{"formula": "SrRh6As4", "sg": "P-6m2", "xc": "linear response in PBEsol", "electron-phonon interaction constant λ": 0.40}
{"formula": "rock-salt AgBr", "sg": "Fm-3m, cubic", "xc": "r2SCAN meta-GGA", "r2SCAN electronic dielectric constant": 5.32, "measured": "electronic permittivity = 4.6 (from n squared)"}
{"formula": "TlAgHfTe3", "sg": "P21/m, monoclinic", "xc": "HSE06 hybrid DFT", "computed Eg [eV]": 0.97}
{"formula": "PbZr(PO4)2", "sg": "I-4m2, tetragonal", "xc": "r2SCAN meta-GGA", "volume [Å^3/atom]": 12.3}
{"formula": "NaCdAs", "sg": "Pnma", "xc": "HSE06 hybrid DFT", "enthalpy of formation [eV atom⁻¹]": -0.45}
{"formula": "LiB3", "sg": "I4/mcm", "xc": "HSE06 hybrid DFT", "computed Eg [eV]": 1.43}
{"formula": "KHoTi2O6", "sg": "Pmn21, orthorhombic", "xc": "r2SCAN meta-GGA", "theoretical density [g/cc]": 5.77, "formation energy with respect to competing phases [meV atom⁻¹]": 51}
{"formula": "Hg2Sb4O5Br4", "sg": "C2, monoclinic", "xc": "r²SCAN with independent particles and HSE06's gap, at 589 nm", "optical birefringence at λ = 589 nm (provided ħω is below the direct bandgap)": 0.297, "sub-direct-gap refractive index n(589 nm)": 2.26}